First-principles data

compound; symmetry; method; n(0); high-frequency dielectric constant ε_∞; n at 589 nm; static electronic birefringence; double refraction for 589 nm light; direct absorption onset at α = 1 μm⁻¹ [eV]
rhombohedral Cd2Pd3O8 (cadmium palladium oxide); R-3m; r²SCAN shifted to the HSE06 gap; 2.56; 6.57; 2.76; 0.157; 0.164; 2.77